GeSiO4 (No. 65), +1.6% uniaxial deformation along [100] by DFT (PBEsol) → softest optical mode frequency at q = 0 (negative if unstable) 186.3 cm⁻¹, ε∞ (isotropic average) 3.901
rock-salt CaTe (No. 225), -2% uniaxial deformation along [001] by PET-MAD-S 1.6 (machine-learned potential) → softest optical mode frequency at q = 0 (negative if unstable) 152.1 cm⁻¹
Cs2GeCl6 (No. 225), (001) biaxial strain, ε = -0.75% by DFT (PBE) → softest optical mode frequency at q = 0 (negative if unstable) 49.05 cm⁻¹
ZrCoP (No. 216) by WC → softest optical mode frequency at q = 0 (negative if unstable) 266.8 cm⁻¹
HfSSe (No. 156) by PBE+D3(BJ) → softest optical mode frequency at q = 0 (negative if unstable) 111.8 cm⁻¹
BaCa2PbO (No. 123), (100) biaxial strain, ε = -0.5% by DFT (PBE) → softest optical mode frequency at q = 0 (negative if unstable) 45.13 cm⁻¹
CsAlSTe (No. 25) by DFT (PBE) → softest optical mode frequency at q = 0 (negative if unstable) 35.17 cm⁻¹
Ba2AlTaO6 (No. 123) by SevenNet-l3i5+D3(BJ) (machine-learned potential) → softest optical mode frequency at q = 0 (negative if unstable) 97.69 cm⁻¹
K3TaO8 (No. 121), (001) biaxial strain, ε = +1.5% by DFT (PBEsol) → softest optical mode frequency at q = 0 (negative if unstable) 28.10 cm⁻¹, ε∞ (isotropic average) 2.722, static refractive index n(0) averaged over directions 1.650, refractive index difference ne − no 0.010
PdNiSi (No. 156) by MACE-MPA-0 (machine-learned potential) → softest optical mode frequency at q = 0 (negative if unstable) 109.3 cm⁻¹
InGaAsSb (No. 160), at 2 gigapascals by DFT (PBE) → softest optical mode frequency at q = 0 (negative if unstable) 39.88 cm⁻¹
Zr6TiN7 (No. 166) by PET-OMat-S (machine-learned potential) → softest optical mode frequency at q = 0 (negative if unstable) 78.13 cm⁻¹
Gd2SeS (No. 166) by SevenNet-l3i5 (machine-learned potential) → softest optical mode frequency at q = 0 (negative if unstable) 89.54 cm⁻¹
wurtzite CuCl (No. 186), +2% uniaxial deformation along [1-100] by GFN1-xTB (tight binding) → softest optical mode frequency at q = 0 (negative if unstable) 50.16 cm⁻¹
NiAs-type NiS, -1% uniaxial deformation along [1-100] by DFT-LDA → softest optical mode frequency at q = 0 (negative if unstable) 104.8 cm⁻¹
HfZrS2Se2 (No. 6), +0.8% uniaxial deformation along [010] by PET-OMat-S+D3(BJ) (machine-learned potential) → softest optical mode frequency at q = 0 (negative if unstable) 68.00 cm⁻¹
MgZnO2 (No. 160), (0001) in-plane biaxial strain of +2.4%, no out-of-plane cell relaxation by DFT (PBEsol) → softest optical mode frequency at q = 0 (negative if unstable) 76.12 cm⁻¹, ε∞ (isotropic average) 4.016, static refractive index n(0) averaged over directions 2.004
CaMg2Bi2 (No. 164), +1.5% uniaxial deformation along [0001] by DFT (PBEsol) → softest optical mode frequency at q = 0 (negative if unstable) 56.51 cm⁻¹
RuCu2Al6 (No. 164) by PET-OMat-S (machine-learned potential) → softest optical mode frequency at q = 0 (negative if unstable) 80.84 cm⁻¹
CuAu-I ordered InGaAs2 by r2SCAN meta-GGA → softest optical mode frequency at q = 0 (negative if unstable) 70.80 cm⁻¹
InTe (No. 225), (001) biaxial strain, ε = -1% by DFT (PBE) → softest optical mode frequency at q = 0 (negative if unstable) 63.15 cm⁻¹
ScBi2FeO6 (R3) by DFT (PBEsol) (remark: not the ground state) → softest optical mode frequency at q = 0 (negative if unstable) 83.49 cm⁻¹
PbSc2SnO6 (No. 123) by DFT (PBE) → softest optical mode frequency at q = 0 (negative if unstable) -206.3 cm⁻¹
LuPdGe (No. 186) by PW91 → softest optical mode frequency at q = 0 (negative if unstable) 71.91 cm⁻¹